Computed values

Formula  System  Theory  Remark  Log10 of the uptake rate on Ru(0001) over that on H-terminated SiC (150 °C)  Log10 of the uptake rate on Ru(0001) over that on H-terminated SiC (250 °C)  Log10 of the uptake rate on Ru(0001) over that on H-terminated SiC (350 °C)
bare Ru(0001) versus 4H-SiC(0001), with one H on each top Si atom  initial uptake of bis(cyclopentadienyl)ruthenium with no inhibitor, precursor at 10 Pa  transition-state theory on rev-vdW-DF2//r2SCAN+rVV10 (no better than guessing on published processes)  this method missed its lab check on sticking probabilities; first steps on ideal surfaces, not a film's selectivity; this approach missed its lab check on selectivity; uptake on H-terminated SiC may be too high; uptake on Ru(0001) may be too high  35.2  29.0  24.9